* elementary step (CH3)2NNH2* → CH3N(CH2)NH2* + H* on I-covered Mo(110) with 5.3 preadsorbed I atoms per nm², slab cell with a surface area of 1.12 nm²: harmonic transition-state theory on RPBE//rev-vdW-DF2 (remark: the barrier may be too high, as the path starts above the reactants' lowest state; any barrier to entering the layer is left out; may be too fast, as any rise to the separated fragments isn't counted) log10 of the unblocked reaction probability per gas-surface encounter at 300 °C (no blocking by the layer) -19.5
* elementary step RhH(CO)4* → Rh(CO)4* + H* on O-covered Rh(111) with 7.9 preadsorbed O atoms per nm², slab cell with a surface area of 1.01 nm²: harmonic transition-state theory on r2SCAN+rVV10//rev-vdW-DF2 (remark: the same calculation in rev-vdW-DF2 missed its lab check on clean surfaces' barriers; the layer rearranges into a higher form than its reference, and a lower one may exist; the search may have missed a lower arrangement of the layer; the saddle is mainly another motion than the bond's breaking; the slab's lower magnetic state isn't used; may be too fast, as any rise to the separated fragments isn't counted) log10 of the unblocked reaction probability per gas-surface encounter at 300 °C (no blocking by the layer) 0.0
* reaction Ir(CH2CHCHCH2)(Cp)* → Ir(cyclo[CCHCHCHCH])(CH2CHCHCH2)* + H* on Ir(211) precovered with 7.7 NH per nm², slab cell with a surface area of 1.82 nm²: harmonic transition-state theory on rev-vdW-DF2 (remark: this method missed its lab check on clean surfaces' barriers; any barrier to entering the layer is left out; may be too fast, as any rise to the separated fragments isn't counted) log10 of the unblocked reaction probability per gas-surface encounter at 300 °C (no blocking by the layer) 0.0
* the reaction Co(EtCp)2* → Co(cyclo[C(CHCH3)CHCHCHCH])(EtCp)* + H* on Si-terminated CoSi2(111) precovered with 8.1 H per nm², 1.49 nm² cell: harmonic transition-state theory on RPBE//rev-vdW-DF2 (remark: the layer has a lower arrangement that the search missed; any barrier to entering the layer is left out; may be too fast, as any rise to the separated fragments isn't counted) log10 of the unblocked reaction probability per gas-surface encounter at 300 °C (no blocking by the layer) -18.3
* reaction Ru(cymene)(chd)* → Ru(cymene)* + chd* on Ru(10-15) precovered with 5.9 NH per nm², 1.69 nm² cell, chd: 1,3-cyclohexadiene, cymene: p-cymene: harmonic transition-state theory on rev-vdW-DF2 (remark: this method missed its lab check on clean surfaces' barriers; the layer rearranges into a higher form than its reference, and a lower one may exist; the search may have missed a lower arrangement of the layer; may be too fast, as any rise to the separated fragments isn't counted) log10 of the unblocked reaction probability per gas-surface encounter at 300 °C (no blocking by the layer) 0.0
* dissociation of adsorbed Al(CH3)2Cl into Al(CH3)2* and Cl* on Al-terminated Al3Ti(110) bearing 3.6 N(CH3)2 per nm², slab cell with a surface area of 1.4 nm²: harmonic transition-state theory on RPBE//rev-vdW-DF2 (remark: the layer rearranges into a higher form than its reference, and a lower one may exist; any barrier to entering the layer is left out; may be too fast, as any rise to the separated fragments isn't counted) log10 of the unblocked reaction probability per gas-surface encounter at 300 °C (no blocking by the layer) -17.2
* H transfer to the surface (SiHCl3* → SiCl3* + H*) on the Si-terminated (112) slab of tetragonal MoSi2 with a preadsorbed I layer of 5.6 atoms nm⁻², slab cell with a surface area of 1.24 nm²: harmonic transition-state theory on r2SCAN+rVV10//rev-vdW-DF2 (remark: the same calculation in rev-vdW-DF2 missed its lab check on clean surfaces' barriers; the barrier may be too high, as the path starts above the reactants' lowest state; the surface itself rearranges; the layer rearranges into a higher form than its reference, and a lower one may exist; the search may have missed a lower arrangement of the layer; may be too fast, as any rise to the separated fragments isn't counted) log10 of the unblocked reaction probability per gas-surface encounter at 300 °C (no blocking by the layer) -19.9
* AlH(CH3)2* → Al(CH3)2* + H* on Al/Ni-terminated NiAl(110) with 3.0 EtCp/nm² preadsorbed, slab cell with a surface area of 1.64 nm²: harmonic transition-state theory on r2SCAN+rVV10//rev-vdW-DF2 (remark: the same calculation in rev-vdW-DF2 missed its lab check on clean surfaces' barriers; the layer rearranges into a higher form than its reference, and a lower one may exist; any barrier to entering the layer is left out) log10 of the unblocked reaction probability per gas-surface encounter at 300 °C (no blocking by the layer) 0.0
* AlCl3* → AlCl2* + Cl* on Al/Ir-terminated IrAl(110) with 7.8 Cl per nm² already adsorbed, slab cell with a surface area of 1.02 nm²: harmonic transition-state theory on optB88-vdW//rev-vdW-DF2 (remark: the same calculation in rev-vdW-DF2 missed its lab check on clean surfaces' barriers; the layer rearranges into a higher form than its reference, and a lower one may exist; only an estimate, as no saddle converged; may be too fast, as any rise to the separated fragments isn't counted) log10 of the unblocked reaction probability per gas-surface encounter at 300 °C (no blocking by the layer) -17.4
* bond scission in Si3H8* to give SiH3SiH2* and SiH3* on Si-terminated TaSi2(10-12) with a pre-existing F adlayer of 15.7 atoms per nm², slab cell with a surface area of 1.53 nm²: harmonic transition-state theory on optB88-vdW//rev-vdW-DF2 (remark: the same calculation in rev-vdW-DF2 missed its lab check on clean surfaces' barriers; the layer has a lower arrangement that the search missed; the surface itself rearranges; counts from the reactant's rearranged layer; the search may have missed a lower arrangement of the layer; may include a further rebuilding of the surface; no saddle, and the path may rise further) log10 of the unblocked reaction probability per gas-surface encounter at 300 °C (no blocking by the layer) -20.0
* bond cleavage in SiHCl3* giving SiCl3* + H* on Si-terminated C54-TiSi2(111) after preadsorption of 13.2 F atoms nm⁻², slab cell with a surface area of 1.36 nm²: harmonic transition-state theory on rev-vdW-DF2 (remark: this method missed its lab check on clean surfaces' barriers; the barrier may be too high, as the path starts above the reactants' lowest state; the surface itself rearranges; counts from the reactant's rearranged layer; the top may be too high, as its layer is in a higher form than the reactant's; the search may have missed a lower arrangement of the layer; may include a further rebuilding of the surface; the layer is metastable; may be too fast, as any rise to the separated fragments isn't counted) log10 of the unblocked reaction probability per gas-surface encounter at 300 °C (no blocking by the layer) -19.2
* reaction AlCl3* → AlCl2* + Cl* on Al-terminated γ-TiAl(110) precovered with 4.4 N(CH3)2 per nm², slab cell with a surface area of 1.37 nm²: harmonic transition-state theory on optB88-vdW//rev-vdW-DF2 (remark: the same calculation in rev-vdW-DF2 missed its lab check on clean surfaces' barriers; the saddle has no imaginary mode on a rigid slab; the layer rearranges into a higher form than its reference, and a lower one may exist; any barrier to entering the layer is left out; may be too fast, as any rise to the separated fragments isn't counted) log10 of the unblocked reaction probability per gas-surface encounter at 300 °C (no blocking by the layer) -0.1